First-principles data

formula  system  theory  remark  log10[uptake rate on W(110) / uptake rate on SiO2] at 150 °C  log10[uptake rate on W(110) / uptake rate on SiO2] at 250 °C  log10[uptake rate on W(110) / uptake rate on SiO2] at 350 °C
bare W(110) vs. a-SiO2 (4.1 OH/nm²)  initial uptake of tetrakis(ethylmethylamido)hafnium after the inhibitor bis(dimethylamino)dimethylsilane (100 Pa; a layer with a one-molecule gap in each cell wherever it stays), precursor pressure at the surface 10 Pa  transition-state theory on optB88-vdW//r2SCAN+rVV10 (no better than guessing on published processes)  r2SCAN+rVV10 missed its lab check on sticking probabilities; first steps on ideal surfaces, not a film's selectivity; one patch of a glass that a learned potential made; the slab has a lower form; this approach missed its lab check on selectivity; uptake on SiO2 may be too high  0.0  0.0  0.1